Simulation summary

Within HSE06+rVV10 on r2SCAN+rVV10 geometries, one manganese atom on an unsupported, defect-free monolayer of 1T-HfS2 (remark: the same calculation in r2SCAN+rVV10 missed its lab check; may not be converged) is found to have a binding energy (at its deepest site, against the free atom, positive if bound) of 1.83 eV and an energy relative to the free atom (at the transition state for passing through) of 1.34 eV. Within r2SCAN + T-matrix and Boltzmann transport, La on Zn's site in ZnInGaO4 (space group R3m) (ordered model, charge +1, no free-carrier scattering, 1e20 defects/cm³, averaged over directions) (remark: this method missed its lab check on dopants that give free carriers; the defect's scattering is probably a little low; the real, disordered material conducts heat much less well; probably a little high, from the phonon mesh) is found to have a reduction of the lattice thermal conductivity at 300 K of 42 % and an added thermal resistivity at 300 K of 30 m K/kW. Within DD-PBE0 on r2SCAN geometries, an extra La atom in amorphous SiBCN with 8% H (charge +3, Fermi level at mid-gap, mean over cells' lowest sites) (remark: not checked against measurements; the glass is a bond-switching model; the guest binds to a flaw of the glass in some cells; the glass settled further in some cells; this method may prefer other sites) is found to have a solution energy (against a free La atom) of -6.15 eV. parallel-stacked bilayer H-MoTe2 (AbA BcB) (biaxial strain ε = +1%, site order: bottom to top, uppercase = anion) was studied in optB86b-vdW (remark: not checked against measurements), where its electrostatic potential step (vacuum above minus below) equals -61.9 mV, its interlayer shear mode of rigid layers equals 16.4 cm-1, its interlayer breathing mode of rigid layers equals 24.6 cm-1, its splitting of the top two valence bands at K equals 71 meV and its mean electrostatic potential at the upper layer's atoms minus the lower's equals -58.7 mV. Within scalar-relativistic PBE0, a single gas-phase pair of neutral F and La atoms (lowest state found, head-on (180° c.m. scattering), c.m. energies) (remark: not checked against measurements; the basis may hold a barely bound electron too tightly) is found to have a distance of closest approach (at 3000 eV) of 0.3267 Å. the ligand dissociation step on Al-terminated gamma-TiAl(110) (Al(CH3CH(CH2)CH3)F2* → AlF2* + CH3CH(CH2)CH3*) was studied in harmonic transition-state theory on RPBE//rev-vdW-DF2, where its log10 of the forward rate constant in s⁻¹ (200 °C) equals 6.5, its log10 of the forward rate constant in s⁻¹ (300 °C) equals 7.6, its log10 of the forward rate constant in s⁻¹ (400 °C) equals 8.4, its log10 of the backward rate constant in s⁻¹ (300 °C, per site at unit coverages) equals 10.6 and its log10 of the reaction probability per collision from the gas (300 °C) equals -0.8. Within ωB97M-V//ωB97X-D3(BJ), dissociative electron capture by gaseous IrCl3 to give IrCl2 + Cl⁻ (remark: not checked against measurements) is found to have a thermochemical threshold energy at 0 K of -1.25 eV. Within r2SCAN+rVV10, bis(2,4-dimethylpentadienyl)ruthenium adsorbed on a full inhibitor layer of (dimethylamino)trimethylsilane (bound by SiMe3(NMe2) + H* → SiC3H9* + C2H7N; 2.8 per nm²) on amorphous SiO2 surface with an OH density of 4.1 nm⁻² (slab cell with a surface area of 1.45 nm²) (remark: not checked against measurements; one patch of a glass that a learned potential made; the slab has a lower form) is found to have a molecular adsorption energy (negative if bound) of -0.60 eV. Within HSE06 on r2SCAN+rVV10 geometries, Hf0.5Zr0.5O2 + 6.25 at.% Ti (cation basis), orthorhombic Pbca, antipolar (Hf15Zr15Ti2O64 SQS supercell, one configuration, matched to the polar phase's (111) plane at +2% biaxial strain, own lowest-energy orientation) (remark: not checked against measurements) is found to have a highest filled level relative to the polar Pca21 film's (aligned at the anions) of -0.03 eV and a lowest empty level relative to the polar Pca21 film's (aligned at the anions) of -0.19 eV. An N atom (in C4H11NSi; bonded to 2 C and Si, and to Al of the surface) of reacted SiH3(NEt2) (split into C4H11NSi (on Al and Ru) and 2 × H (on Ru)) on bare RuAl(110) (coverage 1.00 per nm²) was studied in PBEsol ΔSCF on r2SCAN+rVV10 geometries (remark: its lab check passed, but had no case like this; other products may be lower), where its core-level N 1s binding energy (from the Fermi level, calibrated to one measured line) equals 398.53 eV. the gas-phase dissociation NiCl → Ni + Cl was studied in CCSD(T)//ωB97X-D3(BJ) (remark: not checked against measurements), where its bond dissociation energy at 0 K equals 3.79 eV. gaseous AuF (name: gold monofluoride) was studied in CCSD(T)//ωB97X-D3(BJ) (remark: not checked against measurements; includes a large, rough spin-orbit shift), where its vertical ionization energy equals 11.07 eV and its adiabatic ionization energy equals 10.99 eV.